crystal & symmetry & theory & remark & result \\
\hline
HgSbP & P3m1, trigonal & r²SCAN & - & median-to-maximum ratio of the plasma frequencies along the three principal axes 0.84; flat-surface solar absorptance 40 %; visible light transmittance of a film 10 nm thick 13 %; localized surface plasmon resonance quality factor −ε1/ε2 at 633 nm 0.00; reflectance at 633 nm 54 %; polarization contrast in reflectance at 633 nm 3 points \\
V4BeC2 & Cmcm & r²SCAN & - & median-to-maximum ratio of the plasma frequencies along the three principal axes 0.70; flat-surface solar absorptance 44 %; visible light transmittance of a film 10 nm thick 21 %; localized surface plasmon resonance quality factor −ε1/ε2 at 633 nm 0.00; reflectance at 633 nm 54 %; polarization contrast in reflectance at 633 nm 3 points \\
La₃AlC₃ & Pmma, orthorhombic & r²SCAN & - & median-to-maximum ratio of the plasma frequencies along the three principal axes 1; flat-surface solar absorptance 55 %; visible light transmittance of a film 10 nm thick 42 %; localized surface plasmon resonance quality factor −ε1/ε2 at 633 nm 0.06; reflectance at 633 nm 47 %; polarization contrast in reflectance at 633 nm 8 points \\
Zr₃CdO & Cmcm, orthorhombic & r²SCAN & - & median-to-maximum ratio of the plasma frequencies along the three principal axes 0.55; flat-surface solar absorptance 45 %; visible light transmittance of a film 200 nm thick 0.00 %; localized surface plasmon resonance quality factor −ε1/ε2 at 555 nm 0.02; reflectance at 555 nm 55 %; polarization contrast in reflectance at 555 nm 7 points \\
H-phase Ti₂AlC & - & r²SCAN & - & median-to-maximum ratio of the plasma frequencies along the three principal axes 1; flat-surface solar absorptance 49 %; visible light transmittance of a film 200 nm thick 0.00 %; localized surface plasmon resonance quality factor −ε1/ε2 at 555 nm 0.00; reflectance at 555 nm 44 %; polarization contrast in reflectance at 555 nm 5 points \\
ScTa5C5 & C2/m & r²SCAN & - & median-to-maximum ratio of the plasma frequencies along the three principal axes 0.91; flat-surface solar absorptance 48 %; visible light transmittance of a film 10 nm thick 25 %; localized surface plasmon resonance quality factor −ε1/ε2 at 633 nm 0.00; reflectance at 633 nm 46 %; polarization contrast in reflectance at 633 nm 8 points \\
Dy₃Pd₂In₃ & P-62m, hexagonal & r2SCAN+rVV10 & - & median-to-maximum ratio of the plasma frequencies along the three principal axes 0.59; flat-surface solar absorptance 40 %; visible light transmittance of a film 200 nm thick 0.00 %; localized surface plasmon resonance quality factor −ε1/ε2 at 555 nm 0.21; reflectance at 555 nm 52 %; polarization contrast in reflectance at 555 nm 7 points \\
CaCuSn & Imm2, orthorhombic & r²SCAN & - & median-to-maximum ratio of the plasma frequencies along the three principal axes 0.71; flat-surface solar absorptance 49 %; visible light transmittance of a film 10 nm thick 22 %; localized surface plasmon resonance quality factor −ε1/ε2 at 250 nm 0.408; reflectance at 250 nm 45 %; polarization contrast in reflectance at 250 nm 4 points \\
Ti₃SiN₂ & P6₃/mmc, hexagonal & r²SCAN & - & median-to-maximum ratio of the plasma frequencies along the three principal axes 1; flat-surface solar absorptance 35 %; visible light transmittance of a film 10 nm thick 24 %; localized surface plasmon resonance quality factor −ε1/ε2 at 532 nm 0.45; reflectance at 532 nm 60 %; polarization contrast in reflectance at 532 nm 7 points \\
Ca₂MgPd₂ & Immm, orthorhombic & r²SCAN & - & median-to-maximum ratio of the plasma frequencies along the three principal axes 0.95; flat-surface solar absorptance 35 %; visible light transmittance of a film 10 nm thick 47 %; localized surface plasmon resonance quality factor −ε1/ε2 at 633 nm 0.86; reflectance at 633 nm 65 %; polarization contrast in reflectance at 633 nm 21 points \\
ZrTe₅ (zirconium pentatelluride) & Cmcm, orthorhombic & r²SCAN & only rough, in a semimetal & median-to-maximum ratio of the plasma frequencies along the three principal axes 0.89 \\
HfRhSn & P-62c, hexagonal & r²SCAN & - & median-to-maximum ratio of the plasma frequencies along the three principal axes 0.36; flat-surface solar absorptance 48 %; visible light transmittance of a film 200 nm thick 0.00 %; localized surface plasmon resonance quality factor −ε1/ε2 at 555 nm 0.00; reflectance at 555 nm 51 %; polarization contrast in reflectance at 555 nm 4 points \\